DFT results

L12 Fe3Ni (Pm-3m) by DFT-PBEsol => a-axis lattice constant 3.483 angstrom, volumetric mass density 8.888 g/cm³, mean NN distance 2.463 angstrom, minimum atomic pair distance r_min 2.463 angstrom
ZnAlAsSe (R3m) by DFT-HSE06 => a-axis lattice constant 4.018 angstrom, c lattice constant 19.69 angstrom, volumetric mass density 4.457 g/cm³, mean NN distance 2.439 angstrom, minimum atomic pair distance r_min 2.438 angstrom